DFT results

Calculations on ZnHfF$_{6}$ in #148 with DFT (r2SCAN) yield a bulk modulus B of 14 GPa.

With DFT (r2SCAN), we obtain for Sc$_{5}$RuAl$_{4}$ in #123 a bulk modulus B of 92 GPa.

With r2SCAN+rVV10, we obtain for CaGaAlSe$_{4}$ in #125 a bulk modulus B of 40 GPa.

With DFT (r2SCAN), we obtain for K$_{3}$GdF$_{6}$ in #14 a bulk modulus B of 33 GPa.